Computed values

According to DFT-PBE, AsIn3O6 (No. 146) has a hole conductivity effective mass (directional harmonic mean) of 2.375 m_0.

At the DFT-PBE level, GaN3Y2 (No. 8) (remark: doubtful) shows a hole conductivity effective mass (directional harmonic mean) of 2.661 m_0.